We ran BSE on r²SCAN on NF3 (space group F23) and found that its linear dichroism at the F 1s absorption edge is 0.00 Mb and its E_CBM − E_peak for the first F K-edge XANES peak (BSE) is 9.4 eV.